Computed values

We ran DFT-HSE06 on ScNiSn (space group #62) (r2SCAN structure, axes b < a < c) and found that its ballistic-limit conductance per cross-sectional area, current crossing the (111) plane is 0.452 ×10¹⁵ S/m².

We ran r2SCAN with spin–orbit coupling on Co2Si-type Pd2Sn (r2SCAN structure, axes b < a < c) and found that its ballistic-limit conductance per cross-sectional area, current crossing the (111) plane is 0.555 ×10¹⁵ S/m².

We ran DFT-PBEsol on Ca7Tl3N2 (space group #65) (r2SCAN structure, axes c < a < b) and found that its ballistic-limit conductance per cross-sectional area, current crossing the (001) plane is 0.402 ×10¹⁵ S/m², its ballistic-limit conductance per cross-sectional area, current crossing the (100) plane is 0.256 ×10¹⁵ S/m², its ballistic-limit conductance per cross-sectional area, current crossing the (010) plane is 0.128 ×10¹⁵ S/m², its ballistic-limit conductance per cross-sectional area, current crossing the (110) plane is 0.257 ×10¹⁵ S/m², its ballistic-limit conductance per cross-sectional area, current crossing the (101) plane is 0.398 ×10¹⁵ S/m² and its ballistic-limit conductance per cross-sectional area, current crossing the (011) plane is 0.399 ×10¹⁵ S/m².

When Sc2Pt (space group #62) (r2SCAN structure, axes b < a < c) is calculated with DFT-HSE06, the ballistic-limit conductance per cross-sectional area, current crossing the (111) plane is 0.333 ×10¹⁵ S/m².